Computed values

Calculations on an intermediate of the gas-phase ligand exchange Cu(P(CH3)3)Cp + Al(CH3)3 → Cu(P(CH3)3)(CH3) + Al(CH3)2Cp (singlet, with both the old and the new bonds) with PBE0-D3(BJ)//ωB97X-D3(BJ) (remark: not checked against measurements) yield an enthalpy at 298 K relative to the separated reactants of -62.2 kJ/mol.

Calculations on the Σ3 (111) symmetric tilt grain boundary about the [1-10] axis in CsCl-type RuAl, with Ta substituting for Al (3.24 solute atoms per nm²) with PBEsol + Landauer transport (remark: the same calculation in r2SCAN missed its lab check on pure metals' clean boundaries; the solute hardly binds there; the solute's site lies off the boundary plane; may not be converged) yield a specific resistance added to the clean boundary's of -0.17 fΩ m², a specific resistance of 1.33 fΩ m², a mean electron reflection probability of 64.8 % and a Landauer conductance per area of 0.4884 ×10¹⁵ S/m².

Calculations on an ordered monolayer of the carboxylic acid C12H24O3 (R-COOH → RCOO* + ½ H2, R = 11-hydroxyundecyl) on bare TiN(100) (4.48 molecules per nm², 2 per cell) with rev-vdW-DF2 (remark: this kind of calculation missed its lab check; such tilts were far too large) yield a mean tilt of the tails from the surface normal of 37 degrees.

Calculations on the etch step (*N)(*O)2Si(NH2) + HCl(g) → (*O)2SiCl(NH2) + *NH (HCl breaking the Si-N back bond) on a-Si<sub>2</sub>N<sub>2</sub>O (1.7 NH<sub>2</sub> nm⁻², 3.4 OH nm⁻², 3.4 NH nm⁻²) (at the Si that starts bonded to O at 1.63, O at 1.64, N at 1.71 and N at 1.72 Å, whose 1.72 Å bond breaks, 1.18 nm² cell) with transition-state theory on rev-vdW-DF2//r2SCAN+rVV10 (remark: r2SCAN+rVV10 missed its lab check on barriers; its edge-sharing tetrahedra may be unusually reactive; one patch of a glass that a learned potential made; one site of one small amorphous model; the surface is metastable, as it has a lower form) yield a log10 of the rate of crossing the barrier in s⁻¹ (from the gas at 1 Torr, per free site, 250 °C) of -2.8 and a log10 of the rate of crossing the barrier in s⁻¹ (from the gas at 1 Torr, per free site, 600 °C) of -0.7.

Calculations on an isolated Pd adatom at a close-packed step edge of Rh(100) with transition-state theory on r2SCAN+rVV10 with PBEsol's prefactor (remark: this method missed its lab check on barriers; the program warned about an electronic state; the slab's magnetism may be an artefact) yield a rate per path of hopping along the step's foot (25 °C) of 4800 s⁻¹, a rate per path of hopping along the step's foot (100 °C) of 300000 s⁻¹, a rate per path of hopping along the step's foot (250 °C) of 3.3e+07 s⁻¹ and a rate per path of hopping along the step's foot (400 °C) of 4.5e+08 s⁻¹.

With transition-state theory on r2SCAN+rVV10 with PBEsol's prefactor, we obtain for one Ag adatom on strained Pt(111) (ε<sub>xx</sub> = ε<sub>yy</sub> = +1.5%) (remark: not checked against measurements; the slab's magnetism may be an artefact) a rate per path of hopping in the easiest direction (25 °C) of 8.4e+09 s⁻¹, a rate per path of hopping in the easiest direction (100 °C) of 2.4e+10 s⁻¹ and a rate per path of hopping in the easiest direction (250 °C) of 8.1e+10 s⁻¹.

With HISS + one-dimensional multiphonon theory with HSE06 coupling, we obtain for Os replacing Al (OsAl) in 2H-AlN (net spin 1 μB at charge 0 and 2 μB at charge -1) (remark: such values missed their lab check badly, and real capture can be far faster) a direct multiphonon capture cross-section at 300 K (electron capture at charge 0) of 1.2e-22 cm².

With r2SCAN ΔSCF, we obtain for the metal atom (of those within 4 Å) whose 1s level changes most at an O vacancy (charge +2) in amorphous In-Ga-Zn oxide (In:Ga:Zn = 2:1:1) (remark: not checked against measurements; a learned potential made the glass; without the cell's charged background, about 0.2 eV higher per unit of positive charge; some sites aren't minima in HSE06; most sites include a lasting rearrangement of the glass) a core-level Zn 2p binding-energy shift (relative to its element's mean in the defect-free film, mean over 12 sites where that is Zn) of 0.34 eV, a core-level Zn 2p binding-energy shift (relative to its element's mean in the defect-free film, lowest of 12 sites where that is Zn) of -0.13 eV, a core-level Zn 2p binding-energy shift (relative to its element's mean in the defect-free film, highest of 12 sites where that is Zn) of 0.99 eV, a core-level Zn 2p binding-energy shift (relative to its element's mean in the defect-free film, mean over the 3 sites where it's bonded to 3 O) of 0.68 eV and a core-level Zn 2p binding-energy shift (relative to its element's mean in the defect-free film, mean over the 8 sites where it's bonded to 4 O) of 0.22 eV.

With r2SCAN+rVV10 on rev-vdW-DF2 geometries, we obtain for an ordered monolayer of the carboxylic acid C7HF5O2 (R-COOH → RCOO* + H*, R = pentafluorophenyl, H* on a surface anion) on bare monoclinic HfO2(001) (3.79 molecules per nm², 2 per cell) (remark: this kind of calculation missed its lab check; such changes were mostly too negative; the surface may rebuild to a lower form; includes a rearrangement of the surface) a change in work function on coating (the step in the vacuum level, with no band bending) of -0.89 eV.

Calculations on the Li–Mg complex (Li<sub>i</sub>–Mg<sub>Si</sub>) in α-quartz SiO<sub>2</sub> in P3<sub>2</sub>21, #154 (net spin 2 μB at charge +1 and 1 μB at charge 0) with HSE06 + one-dimensional multiphonon theory (remark: the spin is unsure; the carrier changes its orbital on the way; from an extrapolated curve; such values missed their lab check badly, and real capture can be far faster) yield a direct multiphonon capture cross-section at 300 K (hole capture at charge 0) of 9.3e-15 cm², a direct multiphonon capture cross-section at 150 K (hole capture at charge 0) of 1.4e-14 cm², a direct multiphonon capture cross-section at 450 K (hole capture at charge 0) of 7e-15 cm², a direct multiphonon capture coefficient at 300 K (hole capture at charge 0) of 5.3e-08 cm³/s and an activation energy of the capture cross-section near 300 K (hole capture at charge 0) of -0.02 eV.

Calculations on an O atom (bonded to 3 Ga; 3.23 Å from the defect) at an O vacancy (charge +2; the missing O was bonded to 1 In and 2 Ga; nearest metals Ga at 2.2 Å, In at 2.3 Å, Ga at 2.7 Å, Ga at 2.9 Å and Ga at 3.3 Å) in amorphous oxide of In and Ga in the atomic ratio 1:5 with HSE06 on r2SCAN geometries (remark: such values missed their lab check; a learned potential made the glass) yield a quadrupole coupling C_Q of ¹⁷O of 4.26 MHz.

With PBEsol on r2SCAN geometries, we obtain for vacancy-mediated migration of Sb in Ta<sub>2</sub>N in P-31m, #162 (on Ta's site, paired with a vacancy of Ta, rich limits set by the pure elements or spontaneous vacancies, ignoring other compounds) (remark: the same calculation in r2SCAN missed its lab check; diffusion in real samples may be far faster) an activation energy of diffusion with equilibrium vacancies (Ta-rich) of 5.70 eV and an activation energy of diffusion with equilibrium vacancies (N-rich) of 4.12 eV.

With r2SCAN+rVV10, we obtain for Ta(NtBu)(NEt2)3 adsorbed on bare Si0.5Ge0.5(100), with buckled dimers (p(2×2)) (coverage 0.41 per nm², intact) (remark: this method missed its lab check; partly dissociated, with a bond stretched by over 18%; one random arrangement of the alloy) an adsorption energy (negative if bound) of -2.69 eV.

With r2SCAN on r2SCAN+rVV10 geometries, we obtain for the reaction Si-O + NH3 → Si-NH2 + H-O of one molecule with one Si-O bond in amorphous ZrSiO4 (at one 1.68 Å bond picked for a low product, with the attacked Si bonded to 4 O, and the leaving O to 1 Si and 2 Zr at angles of 101° and 129° to the bond) (remark: not checked against measurements; a learned potential made the glass; other bonds change too; the search is unsure in glasses with a metal) an energy of the molecule beside the bond before it reacts (relative to the free gas and the empty glass) of -0.95 eV.

With HSE06, we obtain for Hf on Al's site next to a vacancy of Al in alpha-Al2O3 in R-3c (charge +1, spin 3/2, about C1 symmetry, nucleus: Hf with 6 O at 1.92 to 2.25 Å, part of the defect, 4.34 Å from the atom with the most spin) (remark: the ground state is unsure; the isotropic part lacks core polarization) a principal ¹⁷⁷Hf hyperfine value (smallest in size) of -0.35 MHz, a principal ¹⁷⁷Hf hyperfine value (middle in size) of -0.49 MHz and a principal ¹⁷⁷Hf hyperfine value (largest in size) of -0.59 MHz.

Calculations on Ag<sub>3</sub>Sn in Pmmn, #59 (D0a structure, axes b < c < a, in tension along [100], other stresses relaxed) with r2SCAN yield a transverse strain (perpendicular to the load and to [010], at 10% tensile strain) of -5.0 % and a transverse strain (perpendicular to the load and to [010], at 12.5% tensile strain) of -7.0 %.

Calculations on LaCu<sub>2</sub>Si<sub>2</sub> in I4/mmm, #139 with RPBE + Boltzmann transport (remark: the same calculation in r2SCAN missed its lab check) yield a phonon-limited resistivity at 673 K (along a) of 30.7 μΩ cm, a phonon-limited resistivity at 673 K (along c) of 29.7 μΩ cm and a phonon-limited resistivity at 673 K (averaged over directions) of 30.4 μΩ cm.

With r2SCAN + harmonic transition-state theory, we obtain for a C dangling bond (three Si back bonds) near the interface of SiO<sub>2</sub> with the polar faces of 4H-SiC (0.8 Å into the 4H-SiC from interface 2, the C face, (000-1), of 4H-SiC against SiO2, total charge 0, reaction: C• + NH3 → C-NH2 + H) (remark: one path at one site in one model; only H's modes are counted; no tunnelling; not checked against measurements) a kinetic isotope effect on the forward rate, hydrogen over deuterium (at 125 °C) of 7.1, a kinetic isotope effect on the forward rate, hydrogen over deuterium (at 400 °C) of 3.1, a kinetic isotope effect on the reverse rate, hydrogen over deuterium (at 125 °C) of 1.0 and a kinetic isotope effect on the reverse rate, hydrogen over deuterium (at 400 °C) of 1.2.

Calculations on the reaction Ga(C2H5)3(g) → Ga(C2H5)2* + C2H5* (dissociative adsorption) at the two atoms of one dimer (bare As and bare As) on β phase of the clean AlAs(001)-c(4×4) surface (the dimer is the middle one of its block, 1.28 nm² cell) with transition-state theory on rev-vdW-DF2//r2SCAN+rVV10 (remark: r2SCAN+rVV10 missed its lab check on barriers) yield a log10 of the rate constant of crossing the barrier in s⁻¹ (from the adsorbed state, 400 °C) of 3.5, a log10 of the rate constant of crossing the barrier in s⁻¹ (from the adsorbed state, 550 °C) of 5.1 and a log10 of the rate constant of crossing the barrier in s⁻¹ (from the adsorbed state, 700 °C) of 6.3.

With RPBE//rev-vdW-DF2, we obtain for the elementary step CH<sub>3</sub>CH(CH<sub>3</sub>)OH* → CH<sub>3</sub>C(CH<sub>3</sub>)OH* + H* on Cl-covered Ir(111) with 7.8 preadsorbed Cl atoms per nm² (1.03 nm² cell) (remark: the layer rearranges into a higher form than its reference, and a lower one may exist; the barrier may be too high, as the path starts above the reactants' lowest state; the search may have missed a lower arrangement of the layer; the barrier may be too low, as DFT didn't follow the whole path; the reactant is unbound in this method, so this means little) an activation barrier from the adsorbed reactant of 0.82 eV.

Calculations on a Hf atom (bonded to 6 O at 2.04 to 2.17 Å; 2.1 Å from the defect's centre; 1.6 Å into the monoclinic HfO2 from the interface) at an O vacancy (charge +2; 3.4 Å into the monoclinic HfO2 from the interface) in a stack of interface model of monoclinic HfO<sub>2</sub>(001) on a-SiO<sub>2</sub> with HSE06 ΔSCF (remark: atoms' shifts narrowly missed their lab check; one small model of the interface; atoms move off their sites; the defect has rebonded away from its first site; the frozen core made Hf's shifts 21% too large in test molecules) yield a core-level Hf 4f binding-energy shift (relative to the mean line inside the monoclinic HfO2 without the defect) of 1.06 eV.

Calculations on NbI<sub>5</sub> on N(CH<sub>3</sub>)<sub>2</sub>-covered, Si-terminated NbSi<sub>2</sub>(10-12) (N(CH<sub>3</sub>)<sub>2</sub> coverage 3.3 nm⁻²) (1.53 nm² cell) with RPBE//rev-vdW-DF2 (remark: the same calculation in rev-vdW-DF2 missed its lab check on clean surfaces; the search may have missed a lower arrangement of the layer) yield an adsorption energy (negative if bound) of 0.82 eV.

Calculations on Ru replacing Zn (RuZn) in wurtzite ZnO in P6<sub>3</sub>mc, #186 (charge +2) with r2SCAN yield a distance from Ru to O (the 3 nearest O) of 1.90 Å, a stretching force constant between Ru and O (the 3 nearest O) of 17.5 eV/Å², a distance from Ru to O (the 4th nearest O) of 2.10 Å, a stretching force constant between Ru and O (the 4th nearest O) of 4.5 eV/Å², a distance from Ru to O (the 5th nearest O) of 2.16 Å and a stretching force constant between Ru and O (the 5th nearest O) of 3.9 eV/Å².

With LAK on r2SCAN geometries, we obtain for GaAlAs<sub>2</sub> (P-4m2) doped with magnesium to 6.8×10²⁰ cm⁻³ (6.25% of the aluminum sites) (ordered alloy, periodic array of neutral dopants, at the undoped r2SCAN lattice, no spin-orbit coupling) (remark: the same calculation in HSE06 missed its lab check) a rise of the absorption edge of 0.166 eV, an optical effective mass of the holes of 0.521 m_e and a unscreened plasma energy of 1.35 eV.